First-principles data

[ωB97M-V/SMD//B3LYP-D4 with no outer waters] aqueous [WCl₂(OH)₄]²⁻ ion, octahedral coordination, spin triplet: W–Cl Wiberg bond index (min) = 0.51, WBI_max(W–Cl) = 0.52, tungsten–hydroxo Wiberg bond order (WBO) = 0.64